## D022 tantalum trialuminide (1 0 0), 7.7 Å film
PET-OMat-S (machine-learned potential) results
surface energy γ: 1.95 J/m2

## low quartz (silicon dioxide), (0001) surface, 9.1 Å film
PBE results
remark: doubtful: it includes the strain energy of another functional's geometry
surface energy γ: 2.22 J/m2
expt.: SiO2 (quartz, P3121): mean surface energy 0.78 J/m² (powder)

## LiGaAsI (R3m), (11-20) surface, 8.3 Å film
MACE-MPA-0 (machine-learned potential) results
surface energy γ: 0.31 J/m2

## thortveitite-type cadmium pyrovanadate (1 1 0), 10.9 Å film
PET-OMat-S (machine-learned potential) results
surface energy γ: 0.36 J/m2